Computed values

We ran r2SCAN+rVV10 on polar orthorhombic (Pca21) Hf₀.₅Zr₀.₅O₂ with C on 3.12% of the cation sites (0 GPa, one Zr₁₆Hf₁₅CO₆₄ quasirandom supercell, spatially uniform +P to −P switching, cross-plane oxygen motion through Pbcm) and found that its average volume per cation in the transition-state structure is 33.02 Å^3 and its calculated energy gap (at the transition state) is 3.8 eV.
When gallium- and scandium-doped Pca2_1 Hf₀.₅Zr₀.₅O₂ with the two dopants on 6.25% and 6.25% of the cation sites respectively and 3.12% of the O sites vacant for charge compensation (zero external stress, random alloy modelled by one Hf₁₄Zr₁₄Ga₂Sc₂O₆₂ SQS) is calculated with r2SCAN+rVV10 (remark: a more distorted form of the stress-free polar phase is lower), the volume per cation site is 33.41 Å^3 and the avg. polar displacement of anions vs. ideal fluorite lattice sites is 0.205 angstrom.